- cubic BAs [F-43m, cubic], extrinsic Frank partial, Burgers vector 1/3⟨111⟩, line along ⟨110⟩, fault plane (111), core structure: 5/7 ring, with every atom fourfold, dipole array with cores 17 Å apart: r2SCAN (remark: not checked against measurements) Kb²/4π 0.612 eV/Å, excess volume per unit length, mean of the As and B cores 2.5 Å³/Å
- cubic AlSb [F-43m, cubic], extrinsic Frank partial, Burgers vector 1/3⟨111⟩, line along ⟨110⟩, fault plane (111), lowest core structure found, dipole array with cores 23 Å apart: r2SCAN (remark: not checked against measurements) Kb²/4π 0.286 eV/Å, excess volume per unit length, mean of the Al and Sb cores 0.8 Å³/Å
- hexagonal InN [P6_3mc, hexagonal], pure screw threading dislocation with b = [0001], Burgers vector [0001], line along [0001], lowest core structure found, dipole array with cores 20 Å apart: r2SCAN (remark: not checked against measurements) Kb²/4π 0.824 eV/Å, dislocation excess volume per unit length -0.5 Å³/Å